With r2SCAN+U shifted to the HSE06 gap, we obtain for FeScF6 (R-3) a refractive index at 589 nm (across c) of 1.51 and a refractive index at 589 nm (along c) of 1.52.